DFT results

formula & symmetry & case & method & remark & result & expt. \\
\hline
Se2SnZn & R3m & - & PBE+D3(BJ) & - & lattice constant a 3.979 Å; lattice constant c 23.48 Å; density 5.292 g/cm³; mean distance to the nearest neighbour 2.563 Å; mean spacing of the layers 7.826 Å & - \\
Ge7SeTe6 & R3 & - & r2SCAN meta-GGA & - & lattice constant a 10.97 Å; lattice constant c 11.05 Å & - \\
CuAu-type InMg(110) slab & - & 9.3-Å-thick slab & DFT (PBE) & - & density of states within about 0.2 eV of the Fermi level 0.456 states/eV per atom & - \\
ordered LiGa0.5Al0.5O2(010) slab & C2/m & 7.1-Å-thick slab & HSE06@PBE & - & calculated band gap 4.36 eV & - \\
Al2NiRu(110) slab & P4/mmm & 6.3-Å-thick slab & vdW-DF-cx & doubtful: it includes the strain energy of another functional's geometry & surface energy 2.43 J/m² & - \\
CdIn3(0001) slab & P63/mmc & 10.8-Å-thick slab & DFT (PBEsol) & doubtful & density of states at the Fermi level 0.411 states/eV per atom & - \\
Hf4ZrS10 & C2/m & sheet, 1 layer & DFT-LDA & - & ionization energy 6.42 eV & - \\
Ge2N2O(010) slab & Cmc21 & 5.8-Å-thick slab & HSE06@PBE & - & ionization energy 7.27 eV & - \\
ordered Mg0.5Zn0.5Al4HfN6 & Cm & - & HSE06 hybrid DFT & doubtful: it includes the strain energy of another functional's geometry & energy of mixing from MgAl4HfN6 and ZnAl4HfN6 in the Cm structure -0.477 meV/atom & - \\
MnP-type PtSi(001) slab & - & 5.9-Å-thick slab & DFT (PBEsol) & - & mean distance to the nearest neighbour 2.405 Å; distance between the film's outermost nuclei 4.847 Å; shortest distance between two atoms 2.381 Å & - \\
GeHf3O16Si2Sn2 & Pmm2 & - & DFT (PBE) & - & hole mass (harmonic mean over directions) 1.716 m_e & - \\
NbTi5(010) slab & Cm & 4.3-Å-thick slab & optB88-vdW & - & work function 3.58 eV & - \\
SnSiC2 & P3m1 & (11-20) surface, 5.0 Å film & DFT (PBE) & - & surface energy 1.72 J/m² & - \\
Ge2NiPd(100) slab & Pmn21 & 7.0-Å-thick slab & DFT (PBE) & - & work function 4.50 eV & - \\
ordered Sr0.25Ca0.25Ba0.5ZrO3 & I4/mmm & - & DFT (PBEsol) & - & electron effective mass 0.48 electron masses & - \\
WC-type NNb(11-20) slab & P-6m2 & 5.9-Å-thick slab & DFT (PBEsol) & - & work function 4.09 eV & NNb (phase not stated): work function 3.92 eV \\